DFT results

Task: estimate the SevenNet-0 (machine-learned potential) result for Zr3PtNi2Zn3 [P-62m].
Answer: incompressibility 140 GPa